Computed values

1. bare monoclinic-phase HfO2 (001) substrate, surface Hf atom (bonded to 4 O, and to N of the adsorbate; 0.6 Å below the adsorbate-free surface's top heavy atom) beside intact adsorbed SiMe3(NMe2), surface coverage 0.95 nm⁻²: r²SCAN ΔSCF on r²SCAN+rVV10 geometries (remark: its lab check passed, but had no case like this; the surface is metastable, as it has a lower form; a bond of the surface opens; less sure for a transition metal in a compound) Hf 4f7/2 CLS relative to the substrate component 0.03 eV, initial-state contribution to the substrate-referenced hafnium 4f7/2 binding-energy shift -0.03 eV, final-state term of ΔE_B(Hf 4f7/2) relative to the substrate peak 0.06 eV